Computed values

HSE06 on r2SCAN geometries gives an O atom (bonded to 1 In and 2 Ga; 2.88 Å from the defect) at an O vacancy holding two H (charge 0; as two H on metals; the missing O was bonded to 3 In and 1 Ga; nearest metals Ga at 1.7 Å, In at 2.1 Å, In at 2.3 Å, In at 2.6 Å and Zn at 3.4 Å) in amorphous InGaZnO4 (a-InGaZnO4) (remark: such values missed their lab check; a learned potential made the glass) a C_Q (e²qQ/h) of ¹⁷O of 4.67 MHz.

HSE06 on r2SCAN geometries predicts that an O atom (bonded to 3 Ga; 3.17 Å from the defect) at interstitial H (charge -1; as a hydroxyl; nearest metals Ga at 2.4 Å, Ga at 2.5 Å, Ga at 2.5 Å, Ga at 2.6 Å and Ga at 2.7 Å) in amorphous Ga2O3 (a-Ga2O3) (remark: such values missed their lab check; a learned potential made the glass; metals trap two of the electrons, and in HSE06 such forms are almost never as stable as charge +1; includes a lasting rearrangement of the glass) has a C_Q (e²qQ/h) of ¹⁷O of 5.26 MHz.

HSE06 on r2SCAN geometries gives an O atom (bonded to 2 In and 1 Zn; 3.88 Å from the defect) at interstitial H (charge -1; as a hydroxyl; nearest metals Zn at 2.3 Å, Zn at 2.4 Å, Zn at 2.5 Å, In at 2.5 Å and Zn at 2.7 Å) in amorphous In-Ga-Zn-O (In:Ga:Zn = 2:1:3) (remark: such values missed their lab check; a learned potential made the glass; it may ionize in a larger cell; metals trap two of the electrons, and in HSE06 such forms are almost never as stable as charge +1; includes a lasting rearrangement of the glass) a C_Q (e²qQ/h) of ¹⁷O of 5.83 MHz.

LAK on r2SCAN geometries predicts that an O atom (bonded to 1 In and 3 Zn; 3.08 Å from the defect) at interstitial H (charge +1; as a hydroxyl; nearest metals Zn at 2.4 Å, Ga at 2.5 Å, In at 2.6 Å, In at 2.7 Å and In at 2.7 Å) in amorphous In-Ga-Zn-O (In:Ga:Zn = 2:1:1) (remark: such values missed their lab check; a learned potential made the glass) has a C_Q (e²qQ/h) of ¹⁷O of -2.60 MHz.

LAK on r2SCAN geometries gives an O atom (bonded to 1 In and 3 Zn; 3.28 Å from the defect) at an O vacancy holding two H (charge 0; as two H on metals; the missing O was bonded to 4 In; nearest metals In at 2.3 Å, In at 2.6 Å, In at 2.6 Å, In at 2.8 Å and Zn at 3.0 Å) in amorphous In-Zn oxide (In:Zn = 1:2) (remark: such values missed their lab check; a learned potential made the glass) a C_Q (e²qQ/h) of ¹⁷O of -2.26 MHz.

LAK on r2SCAN geometries gives an O atom (bonded to 3 In; 2.70 Å from the defect) at an O vacancy holding one H (charge +1; as H on metal; the missing O was bonded to 4 In; nearest metals In at 2.1 Å, In at 2.2 Å, In at 2.6 Å, In at 3.0 Å and In at 3.5 Å) in amorphous ternary oxide containing indium and zinc in a mole ratio of 2 to 1 (remark: such values missed their lab check; a learned potential made the glass) a C_Q (e²qQ/h) of ¹⁷O of 4.09 MHz.

DFT-r2SCAN predicts that an O atom (bonded to 1 In, 1 Ga and 1 Zn; 3.27 Å from the defect) at an O vacancy (charge +2; the missing O was bonded to 2 Ga and 1 Zn; nearest metals Zn at 2.1 Å, Ga at 2.3 Å, Ga at 2.8 Å, Zn at 3.1 Å and In at 3.1 Å) in amorphous In-Ga-Zn-O (In:Ga:Zn = 2:1:2) (remark: such values missed their lab check; a learned potential made the glass) has a C_Q (e²qQ/h) of ¹⁷O of 4.00 MHz and an EFG asymmetry parameter η of 0.86.

LAK on r2SCAN geometries predicts that an O atom (bonded to 2 Ga and 1 Zn; 3.34 Å from the defect) at an O vacancy (charge 0; the missing O was bonded to 2 Ga and 1 Zn; nearest metals Ga at 1.5 Å, Ga at 1.7 Å, Zn at 2.2 Å, Ga at 3.2 Å and Ga at 3.3 Å) in amorphous ternary oxide containing gallium and zinc in a mole ratio of 2 to 1 (remark: such values missed their lab check; a learned potential made the glass; the sign means little, as η is near 1) has a C_Q (e²qQ/h) of ¹⁷O of -3.31 MHz.

HSE06 on r2SCAN geometries predicts that an O atom (bonded to 4 In; 3.96 Å from the defect) at an O vacancy holding one H (charge -1; as H on metal; the missing O was bonded to 3 In; nearest metals In at 2.1 Å, In at 2.1 Å, In at 3.1 Å, In at 3.6 Å and Ga at 3.7 Å) in amorphous In-Ga-Zn-O (In:Ga:Zn = 10:1:1) (remark: such values missed their lab check; a learned potential made the glass; it may ionize in a larger cell; metals trap two of the electrons, and in HSE06 such forms are almost never as stable as charge +1; includes a lasting rearrangement of the glass) has a C_Q (e²qQ/h) of ¹⁷O of 1.69 MHz.

LAK on r2SCAN geometries gives an O atom (bonded to 1 In and 3 Zn; 2.69 Å from the defect) at interstitial H (charge -1; as H on metal; nearest metals In at 1.8 Å, In at 2.0 Å, In at 2.9 Å, Zn at 3.0 Å and Zn at 3.0 Å) in amorphous In-Ga-Zn-O (In:Ga:Zn = 1:1:2) (remark: such values missed their lab check; a learned potential made the glass; usually not the lowest form at this charge; includes a lasting rearrangement of the glass) a C_Q (e²qQ/h) of ¹⁷O of 1.81 MHz.

LAK on r2SCAN geometries gives an O atom (bonded to 2 Ga and 1 Zn; 2.71 Å from the defect) at interstitial H (charge -1; as H on metal; nearest metals Zn at 1.9 Å, In at 1.9 Å, Ga at 2.6 Å, In at 2.8 Å and Zn at 2.8 Å) in amorphous In-Ga-Zn-O (In:Ga:Zn = 1:3:2) (remark: such values missed their lab check; a learned potential made the glass; usually not the lowest form at this charge; includes a lasting rearrangement of the glass) a C_Q (e²qQ/h) of ¹⁷O of 4.66 MHz.

HSE06 on r2SCAN geometries gives an O atom (bonded to 3 In and 1 Zn; 3.88 Å from the defect) at interstitial H (charge -1; as a hydroxyl; nearest metals Zn at 2.3 Å, In at 2.4 Å, In at 2.7 Å, In at 2.8 Å and In at 3.0 Å) in amorphous In-Ga-Zn oxide (In:Ga:Zn = 3:1:2) (remark: such values missed their lab check; a learned potential made the glass; metals trap two of the electrons, and in HSE06 such forms are almost never as stable as charge +1; includes a lasting rearrangement of the glass) a C_Q (e²qQ/h) of ¹⁷O of -2.17 MHz.

LAK on r2SCAN geometries predicts that an O atom (neighbours Zn at 1.95 Å (which has 4 O), Ga at 1.97 Å (4 O), Zn at 2.00 Å (4 O), Ga at 2.01 Å (4 O); 2.06 Å from the defect) at an O vacancy (charge +2; the missing O was bonded to 1 Ga and 2 Zn; nearest metals Ga at 1.8 Å, Zn at 2.1 Å, Zn at 2.2 Å, Ga at 3.2 Å and Zn at 3.5 Å) in amorphous ternary oxide containing gallium and zinc in a mole ratio of 1 to 1 (remark: such values missed their lab check; a learned potential made the glass) has a C_Q (e²qQ/h) of ¹⁷O of 1.71 MHz and an EFG asymmetry parameter η of 0.44.

HSE06 on r2SCAN geometries predicts that an O atom (bonded to 2 In and 1 Ga; 2.90 Å from the defect) at interstitial H (charge +1; as a hydroxyl; nearest metals Ga at 2.3 Å, In at 2.6 Å, In at 2.8 Å, In at 3.0 Å and In at 3.0 Å) in amorphous ternary oxide containing indium and gallium in a mole ratio of 3 to 1 (remark: such values missed their lab check; a learned potential made the glass) has a C_Q (e²qQ/h) of ¹⁷O of 5.24 MHz.

LAK on r2SCAN geometries predicts that an O atom (bonded to 2 In and 1 Ga; 3.29 Å from the defect) at an O vacancy holding two H (charge +2; as one H on metal and a hydroxyl; the missing O was bonded to 2 In and 1 Ga; nearest metals Ga at 1.9 Å, In at 2.3 Å, In at 2.3 Å, Ga at 3.6 Å and In at 3.7 Å) in amorphous ternary oxide containing indium and gallium in a mole ratio of 1 to 1 (remark: such values missed their lab check; a learned potential made the glass) has a C_Q (e²qQ/h) of ¹⁷O of 3.51 MHz.

LAK on r2SCAN geometries predicts that an O atom (bonded to 4 In and 1 Zn; 2.87 Å from the defect) at interstitial H (charge -1; as H on metal; nearest metals In at 1.9 Å, In at 1.9 Å, Zn at 2.8 Å, Zn at 2.9 Å and In at 3.1 Å) in amorphous ternary oxide containing indium and zinc in a mole ratio of 5 to 1 (remark: such values missed their lab check; a learned potential made the glass; usually not the lowest form at this charge; includes a lasting rearrangement of the glass) has a C_Q (e²qQ/h) of ¹⁷O of 1.66 MHz.

HSE06 on r2SCAN geometries predicts that an O atom (bonded to 1 In and 2 Ga at 1.86 to 2.19 Å) in amorphous In-Ga-Zn-O (In:Ga:Zn = 1:2:1) (no defects, quench #1) (remark: such values missed their lab check; a learned potential made the glass) has a C_Q (e²qQ/h) of ¹⁷O of 4.99 MHz.

DFT-r2SCAN gives an O atom (bonded to 2 In and 1 Ga; to 3 In and 1 Ga without the defect; 2.54 Å from the defect) at interstitial H (charge +1; as a hydroxyl; nearest metals Zn at 2.5 Å, In at 2.7 Å, Zn at 2.7 Å, In at 2.8 Å and Zn at 2.8 Å) in amorphous In-Ga-Zn-O (In:Ga:Zn = 3:1:1) (remark: such values missed their lab check; a learned potential made the glass) a C_Q (e²qQ/h) of ¹⁷O of 4.17 MHz and an EFG asymmetry parameter η of 0.62.

LAK on r2SCAN geometries predicts that an O atom (of a hydroxyl; neighbours Zn at 1.89 Å (which has 4 O), Zn at 1.93 Å (4 O); H at 0.977 Å; 0.98 Å from the defect) at interstitial H (charge +1; as a hydroxyl; nearest metals Zn at 2.4 Å, Zn at 2.5 Å, Zn at 2.6 Å, In at 2.8 Å and In at 3.6 Å) in amorphous In-Ga-Zn-O (In:Ga:Zn = 4:2:3) (remark: such values missed their lab check; a learned potential made the glass; includes a lasting rearrangement of the glass; the sign means little, as η is near 1) has a C_Q (e²qQ/h) of ¹⁷O of -5.89 MHz and an EFG asymmetry parameter η of 0.87.

LAK on r2SCAN geometries predicts that an O atom (bonded to 3 Ga; 2.62 Å from the defect) at an O vacancy holding one H (charge +1; as H on metal; the missing O was bonded to 1 In, 2 Ga and 1 Zn; nearest metals Ga at 2.0 Å, Ga at 2.2 Å, Zn at 2.2 Å, In at 2.6 Å and Ga at 2.9 Å) in amorphous In-Ga-Zn oxide (In:Ga:Zn = 2:3:1) (remark: such values missed their lab check; a learned potential made the glass; includes a lasting rearrangement of the glass) has a C_Q (e²qQ/h) of ¹⁷O of 5.64 MHz.

HSE06 on r2SCAN geometries gives an O atom (bonded to 4 Zn; 3.58 Å from the defect) at interstitial H (charge -1; as H on metal; nearest metals Zn at 1.7 Å, Zn at 1.7 Å, In at 2.6 Å, Zn at 2.8 Å and Zn at 3.0 Å) in amorphous ternary oxide containing indium and zinc in a mole ratio of 1 to 3 (remark: such values missed their lab check; a learned potential made the glass; usually not the lowest form at this charge; includes a lasting rearrangement of the glass) a C_Q (e²qQ/h) of ¹⁷O of 2.27 MHz.

DFT-r2SCAN gives an O atom (bonded to 3 Ga and 1 Zn; to 3 Ga without the defect; 2.60 Å from the defect) at an O vacancy holding two H (charge +2; as one H on metal and a hydroxyl; the missing O was bonded to 2 Ga and 2 Zn; nearest metals Ga at 1.8 Å, Zn at 2.2 Å, Ga at 2.3 Å, Zn at 2.5 Å and Ga at 3.2 Å) in amorphous ternary oxide containing gallium and zinc in a mole ratio of 5 to 1 (remark: such values missed their lab check; a learned potential made the glass; the sign means little, as η is near 1) a C_Q (e²qQ/h) of ¹⁷O of 2.25 MHz and an EFG asymmetry parameter η of 0.99.